Computed values

| Formula | Symmetry | System | Theory | Quadrupole coupling eQVzz/h of ⁶⁹Ga [MHz] | Net spin on the atom (in its Voronoi cell) [electrons] |
|---|---|---|---|---|---|
| wurtzite GaN | P63mc | Cr on Ga's site, charge 0, spin 3/2, about C1 symmetry, nucleus: Ga with 4 N at 1.95 Å, 3.2 Å from the atom with the most spin | r2SCAN on HSE06 geometries | -1.81 | 0.011 |